{"formula": "reaction Ir(hfac)(CO)2* → Ir(hfac)(CO)* + CO* on Ir(211) precovered with 5.5 CH3 per nm²", "case": "1.82 nm² cell, hfac: hexafluoroacetylacetonate", "xc": "RPBE//rev-vdW-DF2", "remark": "the saddle has no imaginary mode on a rigid slab; the reactant is unbound in this method, so this means little; the top lies below the separated reactants or products", "activation energy (Ea) relative to the adsorbed reactant state [eV]": -0.01}
{"formula": "wurtzite AlN", "sg": "P63mc", "case": "Be on Al's site next to Zn on Al's site, charge +1, spin 3/2, about Cs symmetry, nucleus: Al with 4 N at 1.87 to 1.92 Å, 3.79 Å from the atom with the most spin, mean of 2 alike", "xc": "DD-PBE0 on HSE06 geometries", "remark": "a lower, rearranged state exists; a state with opposed spins is lower; the ground state is unsure; the isotropic part lacks core polarization", "²⁷Al isotropic hyperfine coupling constant [MHz]": -8.40, "axial part b of the aluminum-27 hyperfine interaction (A∥ = A_iso + 2b) [MHz]": 0.35}
{"formula": "W on Hf's site near the interface of amorphous HfO2 on monolayer WS2", "case": "2.8 Å into the amorphous HfO2 from interface 1, at a site bonded to 6 O", "xc": "r²SCAN+rVV10", "remark": "one site in one model; one charge is only metastable; not converged with the cell's size; the same calculation in HSE06 missed its lab check", "CTL (+2/+1) referenced to the VBM of single-layer WS2 [eV]": 1.84}
{"formula": "CHCHCHCHC* → CCHCHCHC* + H* on Al/Cu-terminated θ-CuAl2(101)", "xc": "RPBE//rev-vdW-DF2", "remark": "the surface itself rearranges", "activation energy (Ea) relative to the adsorbed reactant state [eV]": 1.14}
{"formula": "unpassivated clean InN(11-20) surface", "case": "reaction C3H8(g) → CH(CH3)2* + H* (dissociative adsorption; CH(CH3)2 goes to the In atom and H to the N atom) at two bonded surface atoms (bare In and bare N), 1.40 nm² cell", "xc": "r²SCAN+rVV10", "remark": "this method missed its lab check on barriers; the saddle covers only part of the step", "activation barrier from the adsorbed state [eV]": 1.27, "transition-state energy relative to the separated reactants [eV]": 0.76}
{"formula": "bond scission in MoN(PF3)2* to give MoN(PF3)* and PF3* on a β-Mo2N(001) slab terminated by Mo and N atoms", "xc": "r²SCAN+rVV10//rev-vdW-DF2", "remark": "the same calculation in rev-vdW-DF2 missed its lab check; the barrier may be too low, as DFT didn't follow the whole path; an earlier saddle may be higher", "activation energy (Ea) relative to the adsorbed reactant state [eV]": 1.00}
{"formula": "a single Ge adatom on Ru(10-10)", "xc": "DFT (PBEsol)", "dTS(ad–Ru), shortest, lowest-barrier hop [angstrom]": 2.35, "saddle-point height over the outermost atom of the clean surface, lowest-energy hopping path [angstrom]": 1.51, "Bader charge at the transition state for the most favourable hop [e]": 0.14, "magnitude of the adatom's Hirshfeld spin moment at the transition state of the lowest-barrier hop [Bohr magnetons]": 0.00}
{"formula": "hydroxylated MgO(111), with 13.1 bridging OH per nm², after replacing 1.1 OH per nm² by F", "case": "0.92 nm² cell", "xc": "RPBE//r²SCAN+rVV10", "surface-modification-induced change in vacuum level relative to the electrostatic potential at the slab center [eV]": 0.26}
{"formula": "free-standing graphene sheet with one Br atom on it and a V6 pore (one missing hexagon) whose 6 edge atoms are replaced by N", "xc": "RPBE-D3(0) on r²SCAN+rVV10 geometries", "remark": "barely checked against measurements", "change in adsorption energy from the pristine sheet to the deepest site, negative if more strongly bound [eV]": 0.32}
{"formula": "(01-12) InF3 surface", "case": "ligand transfer F* + SiCl4 → Cl* + SiFCl3, which hands Cl to a top In atom (originally bonded to 6 F; already with 1 Cl in place of as many F), 1.17 nm² cell", "xc": "ωB97M-V//r²SCAN+rVV10", "remark": "r2SCAN+rVV10 missed its lab check on barriers; a lower path may exist", "intrinsic activation energy (relative to the adsorbed reactant) [eV]": 0.70, "transition-state energy relative to the separated reactants [eV]": 0.21}
{"formula": "cubic InP", "sg": "#216", "case": "antisite phosphorus on the indium sublattice (P_{In}), net spin 0 μB at charge +2 and 1 μB at charge +1", "xc": "r2SCAN meta-GGA", "remark": "from an extrapolated curve; such barriers missed their lab check, and real ones can be far lower", "height of the crossing point above the initial-state minimum in the configuration coordinate diagram, electron capture at q = +2 [eV]": 0.02, "height of the crossing point above the initial-state minimum in the configuration coordinate diagram, hole capture at q = +1 [eV]": 0.04}
{"formula": "amorphous ternary oxide containing indium and gallium in a mole ratio of 1 to 2", "case": "O atom (bonded to 1 In and 2 Ga; to 3 Ga without the defect; 3.82 Å from the defect) at an O vacancy (charge +2; the missing O was bonded to 2 Ga; nearest metals Ga at 1.9 Å, Ga at 2.7 Å, Ga at 2.8 Å, In at 2.8 Å and Ga at 3.1 Å)", "xc": "r2SCAN meta-GGA", "remark": "not checked against measurements; a learned potential made the glass; without the cell's charged background, about 0.2 eV higher per unit of positive charge; with the core hole its sign may differ", "initial-state contribution to the O 1s binding energy shift from the average over O atoms in the defect-free film [eV]": 0.16, "initial-state O 1s core-level shift (CLS) from the same atom's binding energy in the pristine structure [eV]": -0.06}
{"formula": "amorphous In-Ga-Zn oxide (In:Ga:Zn = 2:1:2)", "case": "O atom (bonded to 3 In; 3.72 Å from the defect) at an O vacancy (charge +2; the missing O was bonded to 2 In and 1 Zn; nearest metals In at 1.7 Å, In at 2.4 Å, Zn at 2.8 Å, Ga at 3.1 Å and Zn at 3.5 Å)", "xc": "LAK on r²SCAN geometries", "remark": "such values missed their lab check; a learned potential made the glass", "NQCC C_Q for ¹⁷O [MHz]": 2.53}
{"formula": "Pd2Si", "sg": "#189", "case": "hafnium substituting for palladium (Hf_{Pd}), the lowest of the inequivalent sites", "xc": "r2SCAN meta-GGA", "remark": "not checked against measurements; the whole cell distorts, so it may depend on the cell's size", "dissolution energy of Hf with elemental bulk Hf and Pd as reference states [eV]": -0.16}
{"formula": "Au", "sg": "Fm-3m", "case": "Be on Au's site", "xc": "DFT (PBEsol)", "remark": "this method missed its lab check", "P_min, lowest principal value of the elastic dipole tensor Pij (P > 0 for expansion) [eV]": -5.8, "intermediate principal elastic dipole component (sign convention: positive = expansive) [eV]": -5.8, "highest principal component of the elastic dipole tensor, P_max (positive for expansion of the host) [eV]": -4.9}
{"formula": "gas-phase RhH2Cl + BH3 ligand-exchange product complex before dissociation into RhH3 and BH2Cl", "case": "singlet", "xc": "ωB97M-V//ωB97X-D3(BJ)", "remark": "not checked against measurements", "ΔH_298 with respect to the isolated reactants [kJ/mol]": -179.0}
{"formula": "interfacial O vacancy in the GeO2/Ge(001) model 2", "case": "1.5 Å into the Ge from interface 1, total charge +1, reaction: Ge-H-Ge → Ge-Ge + H on a nearby anion", "xc": "HISS + transition-state theory with a kT/h prefactor", "remark": "one path at one site in one model; not checked against measurements", "log₁₀ of the forward reaction rate (s⁻¹) including zero-point energy at 125 °C": 0.6, "log₁₀ of the forward reaction rate (s⁻¹) including zero-point energy at 400 °C": 5.9}
{"formula": "zinc-blende AlP", "sg": "F-43m", "case": "interstitial K, with the pure elements as reservoirs", "xc": "r²SCAN with HSE06 band edges", "remark": "a lower state may be missing; not checked against measurements", "formation energy (EF = Eg/2) [eV]": 3.36, "lowest-formation-energy charge state at midgap [e]": 1}
{"formula": "rock-salt MgO with 2 Sc on Mg sites and 1 Mg vacancy in a 16-formula-unit supercell", "case": "lowest arrangement found, stress-free, space group Fmm2", "xc": "HSE06 on r²SCAN+rVV10 geometries", "remark": "not checked against measurements", "calculated energy band gap [eV]": 6.55}
{"formula": "freestanding HfO2 membrane with (011) faces and 6 cation layers, derived from the polar oIII polymorph (Pca2_1)", "case": "polar axis c, with 1 × (F⁻ added on the positive face and O replaced by F on the negative face) per 37 Å² cell", "xc": "r²SCAN on r²SCAN+rVV10 geometries", "remark": "not checked against measurements; the bare film is only metastable", "reaction energy ΔEr of the bare film with HF, releasing H2O, per pair of charges placed on the faces (negative if exothermic) [eV]": -4.359}
{"formula": "MoSi2", "sg": "#139", "case": "randomly distributed substitutional Mo on Si sites, 12.2 per 100 lattice sites, or 18% of the Si sites, begun with parallel moments, atoms at rest, averaged over directions, two spin channels in parallel", "xc": "LDA + Kubo-Greenwood on PBEsol geometries", "remark": "the true value may be far higher, owing to localization; the host has few or slow carriers, so it may be off severalfold; run without spin, though such a defect may be magnetic; a cell changed shape, which a film might not allow; relaxed without spin", "ρ0 [μΩ-cm]": 313, "ρ_res/c (c = defect concentration) [μΩ cm per % of sites]": 26}
{"formula": "reaction Cu(CF2C(O)CHC(CF3)O)(hfac)* → Cu(hfac)* + CF2C(O)CHC(CF3)O* on Al/Cu-terminated η2-CuAl(001) (axes b < c < a)", "case": "hfac: hexafluoroacetylacetonate", "xc": "rev-vdW-DF2", "remark": "this method missed its lab check; the barrier may be too low, as DFT didn't follow the whole path", "activation energy (Ea) relative to the adsorbed reactant state [eV]": 0.16}
{"formula": "hydroxylated α-Al2O3(0001), with 15.3 bridging OH per nm²", "case": "surface O atom (bonded to 2 Al, and to Ni of the adsorbate; accepting an H bond from O; 0.1 Å below the adsorbate-free surface's top heavy atom) beside the adsorbed product of the step O-H* + NiCp2 → O-Ni(C5H5)* + CpH, coverage 0.73 per nm²", "xc": "r²SCAN+rVV10", "remark": "the product may have lower forms", "min. O-Al bond distance [angstrom]": 1.76, "longest O–Al bond [angstrom]": 1.84, "r(O_surf–Ni_ads) [angstrom]": 1.94, "accepted H-bond length (H···acceptor, O donor) [angstrom]": 1.99}
{"formula": "amorphous InGaZnO4", "case": "Zn atom (bonded to 5 O; 2.41 Å from the defect) at an O vacancy with one H 2.4 Å away (charge -1; as H on metal; the missing O was bonded to 3 In and 1 Ga; the metals nearest to the vacant site are Ga at 1.4 Å, In at 1.9 Å, In at 2.1 Å, In at 2.5 Å and Ga at 3.4 Å)", "xc": "r2SCAN meta-GGA", "remark": "such values missed their lab check; a learned potential made the glass; it may ionize in a larger cell; metals trap two of the electrons, and in HSE06 such forms are almost never as stable as charge +1; the sign means little, as η is near 1", "⁶⁷Zn quadrupole coupling constant (C_Q) [MHz]": 5.6, "electric field gradient asymmetry parameter": 0.95}
{"formula": "(001) CuCl2 surface", "case": "reaction Cu(Me2amd)* + Cl* → Cu vacancy + CuCl(Me2amd)(g) (Me2amd = N,N'-dimethylacetamidinate) at a top Cu atom (originally bonded to 4 Cl), 1.67 nm² cell", "xc": "RPBE//r²SCAN+rVV10", "remark": "not checked against measurements; a ligand is more a radical than an anion; a lower magnetic state may exist; its electronic state is in doubt", "energy change on desorption of the etch product [eV]": -0.28}
{"formula": "silicon atom replacing ruthenium at the Σ3 [1-10](111) symmetric tilt grain boundary in RuAl of CsCl type", "case": "substituting for Ru 2.6 Å from the boundary plane, one solute atom per 0.62 nm²", "xc": "r2SCAN meta-GGA", "remark": "not checked against measurements", "segregation energy from substitutional solution in the RuAl bulk (negative when the solute is bound) [eV]": 0.29}
{"formula": "amorphous ternary oxide containing indium and gallium in a mole ratio of 1 to 5", "case": "O atom (bonded to 1 In and 2 Ga; 2.97 Å from the defect) at interstitial H (charge -1; as a hydroxyl; nearest metals Ga at 2.4 Å, Ga at 2.5 Å, Ga at 2.5 Å, Ga at 2.7 Å and Ga at 2.8 Å)", "xc": "HSE06 on r²SCAN geometries", "remark": "such values missed their lab check; a learned potential made the glass; metals trap two of the electrons, and in HSE06 such forms are almost never as stable as charge +1", "NQCC C_Q for ¹⁷O [MHz]": 5.48}
{"formula": "bare Co(0001) slab", "case": "surface Co atom (bonded to 9 Co, and to O of the adsorbate; 0.1 Å above the adsorbate-free surface's top heavy atom) beside intact adsorbed H2O, coverage 1.19 per nm²", "xc": "r²SCAN on r²SCAN+rVV10 geometries", "Bader effective charge of cobalt in the ground state [e]": 0.15, "Bader atomic charge q(Co) in the core-hole final state, hole charge counted [e]": 0.04, "spin magnetic moment localised on the cobalt site in the ground state (GS) [Bohr magnetons]": 1.88, "m_spin at the Co site (core hole present) [Bohr magnetons]": 0.57}
{"formula": "Mo-N scission by H3PO4 at an oxidized Mo nitride surface (aqueous, cluster model MoO2(OH)-NHMoO2OH)", "case": "3 further explicit waters, etchant at 1 mol/L, a path on which the metal first binds the new group", "xc": "ωB97M-V/C-PCM//B3LYP-D4", "remark": "this method missed its lab check; the change with temperature is unreliable; rough, as its top isn't a saddle; the metal has fewer neighbors than in many solids, so may react far more easily than its film; the metal may hold too few waters; ωB97M-V's barriers on metals are below measured ones; forms with a further bridge, which can be much lower, were left out", "log10 of the Eyring rate constant per bond (s⁻¹) at 80 °C and 1 M etchant": 8.0, "log10 of the Eyring rate constant per bond (s⁻¹) at 160 °C and 1 M etchant": 9.2}
{"formula": "a-InGaZnO (In:Ga:Zn = 10:1:1)", "case": "O atom (bonded to 3 In; 3.19 Å from the defect) at an O vacancy (charge 0; the missing O was bonded to 3 In and 1 Ga; nearest metals Ga at 1.7 Å, In at 1.9 Å, In at 2.4 Å, In at 2.9 Å and In at 3.5 Å)", "xc": "LAK on r²SCAN geometries", "remark": "such values missed their lab check; a learned potential made the glass", "NQCC C_Q for ¹⁷O [MHz]": 5.51}
{"formula": "InP (space group F-43m) doped with 6.1×10²⁰ cm⁻³ Hg occupying 3.12% of the In sublattice", "case": "periodic array of neutral dopants, at the undoped r2SCAN+rVV10 lattice, no spin-orbit coupling", "xc": "r2SCAN meta-GGA", "remark": "not checked against measurements", "VBM position above EF in the charged, jellium-compensated undoped cell with the same hole count [eV]": 0.175}
{"formula": "bare Pd(111) slab", "case": "O atom (bonded to C, and to Pd of the surface) of intact adsorbed acetic acid, coverage 0.95 per nm²", "xc": "RPBE ΔSCF on r²SCAN+rVV10 geometries", "remark": "not checked against measurements", "O 1s binding energy shift relative to O bonded to C in gas-phase AcOH (work function of the adsorbate-free surface added) [eV]": -1.29}